rutile tin dioxide, Cd_Sn center, charge 0, spin 1, about D2h symmetry, nucleus: Sn with 6 O at 2.06 to 2.07 Å, 4.21 Å from the atom with the most spin, mean of 8 alike by DFT-HSE06 -> Voronoi atomic spin population ρ 0.000 electrons
baddeleyite-type hafnium oxide, Br_O center, charge 0, spin 1/2, on the O site with 3 Hf at a mean 2.08 Å, about C1 symmetry, nucleus: Hf with 7 O at 2.05 to 2.26 Å, 5.48 Å from the atom with the most spin by DFT-HSE06 -> Voronoi atomic spin population ρ 0.005 electrons, N_d↑ − N_d↓ in the atom's PAW sphere 0.004 electrons